First-principles data

1. Ir(hfac)(CO)2 adsorbed on Ir(211) precovered with 2.2 Si per nm², 1.82 nm² cell, hfac: hexafluoroacetylacetonate: rev-vdW-DF2 (remark: this method missed its lab check on clean surfaces) E_ads (negative if bound) -3.42 eV
2. NH2 adsorbed on bare Ag(111), coverage 0.87 per nm², intact: RPBE (remark: the same calculation in r2SCAN+rVV10 missed its lab check) adsorption energy E_ads (negative = exothermic) -1.43 eV
3. SiHMe3 adsorbed on bare GaN(10-10), adsorbed without dissociation, 1.01/nm²: r2SCAN+rVV10 (remark: not checked against measurements; at best metastable, as a reacted form is lower in r2SCAN+rVV10) adsorption energy E_ads (negative = exothermic) -0.93 eV
4. Ti(N(CH3)2)2Cl2 adsorbed on Al-terminated Al3Ti(110) precovered with 2.9 N(CH3)2 per nm², surface cell area 1.4 nm²: optB88-vdW//rev-vdW-DF2 (remark: the same calculation in rev-vdW-DF2 missed its lab check on clean surfaces; the layer rearranges into a higher form than its reference, and a lower one may exist) E_ads (negative if bound) -0.83 eV, change in adsorption energy relative to the clean surface (positive = weaker binding) 1.40 eV
5. C6H8 (1,3-cyclohexadiene) adsorbed on Ru(0001) precovered by 2.9 PF3 per nm², 1.02 nm² cell, chd: 1,3-cyclohexadiene: optB88-vdW//rev-vdW-DF2 (remark: the same calculation in rev-vdW-DF2 missed its lab check on clean surfaces) E_ads (negative if bound) -2.31 eV, change in adsorption energy relative to the clean surface (positive = weaker binding) -0.02 eV
6. InMe3 adsorbed on fluorinated MgO(111), with 13.1 bridging F per nm², adsorbed without dissociation, 1.09/nm²: ωB97M-V//r2SCAN+rVV10 (remark: not checked against measurements) adsorption energy E_ads (negative = exothermic) -0.47 eV
7. HNMe2 adsorbed on β-Si3N4(0001) with 6.0 Si-H and 6.0 NH per nm², adsorbed without dissociation, 0.67/nm²: RPBE-D3//r2SCAN+rVV10 (remark: not checked against measurements) adsorption energy E_ads (negative = exothermic) -0.52 eV
8. NH2 adsorbed on Ge(110), with one H on each top Ge atom, coverage 0.74 per nm², intact: ωB97M-V//r2SCAN+rVV10 (remark: not checked against measurements; at best metastable, as a reacted form is lower in r2SCAN+rVV10; a bond of the surface opens) adsorption energy E_ads (negative = exothermic) -1.01 eV
9. MoOCl2 adsorbed on the Si-terminated Mo3Si(110) surface precovered with 17.7 Si atoms/nm², surface cell area 1.35 nm²: rev-vdW-DF2 (remark: this method missed its lab check on clean surfaces; the search may have missed a lower arrangement of the layer) E_ads (negative if bound) -3.44 eV
10. atomic F adsorbed on Rh(111) precovered with 11.9 Zn per nm², 1.01 nm² cell: optB88-vdW//rev-vdW-DF2 (remark: the same calculation in rev-vdW-DF2 missed its lab check on clean surfaces; the surface itself rearranges; the layer rearranges into a higher form than its reference, and a lower one may exist) E_ads (negative if bound) -4.70 eV, change in adsorption energy relative to the clean surface (positive = weaker binding) -0.96 eV
11. BF3/chlorinated rutile-TiO2(110) (Cl_t 2.6 nm⁻², Cl_br 2.6 nm⁻²), adsorbed without dissociation, 0.87/nm²: HSE06-D3//r2SCAN+rVV10 (remark: not checked against measurements; depends on the slab's thickness) adsorption energy E_ads (negative = exothermic) -0.71 eV
12. SiH3N(CH3)2 adsorbed on Si-terminated C54-TiSi2(111) precovered with 8.8 CH3 per nm², 1.36 nm² cell: rev-vdW-DF2 (remark: this method missed its lab check on clean surfaces; the surface itself rearranges; an adsorbed state may be short-lived; it may split as it lands; may include a further rebuilding of the surface) E_ads (negative if bound) -0.35 eV